compound, space group, case, method, result
GeTe, #160, "polar rhombohedral structure, in shear on (0001) along [-12-10], other stresses relaxed", r2SCAN, stored elastic energy under 1.4% shear deformation 0.3 meV/atom; stored elastic energy under 3.5% shear deformation 1.9 meV/atom; stored elastic energy under 4.4% shear deformation 2.9 meV/atom; stored elastic energy under 5.2% shear deformation 4.0 meV/atom; stored elastic energy under 5.7% shear deformation 4.6 meV/atom
BAs, #216, "in tension along [221], other stresses relaxed", r2SCAN, elastic strain energy per atom under a tensile strain of 1% 1.4 meV/atom; elastic strain energy per atom under a tensile strain of 2.5% 8.5 meV/atom; elastic strain energy per atom under a tensile strain of 5% 32.1 meV/atom; elastic strain energy per atom under a tensile strain of 7.5% 68.4 meV/atom; elastic strain energy per atom under a tensile strain of 10% 114.8 meV/atom; elastic strain energy per atom under a tensile strain of 12.5% 168.9 meV/atom
Cu, #225, "in tension along [211], other stresses relaxed", r2SCAN, elastic strain energy per atom under a tensile strain of 1% 0.6 meV/atom; elastic strain energy per atom under a tensile strain of 2.5% 3.5 meV/atom; elastic strain energy per atom under a tensile strain of 5% 13.2 meV/atom; elastic strain energy per atom under a tensile strain of 7.5% 27.9 meV/atom
SrF2, #225, "fluorite-type structure, in shear on (111) along [11-2], other stresses relaxed", r2SCAN, stored elastic energy under 21% shear deformation 83.4 meV/atom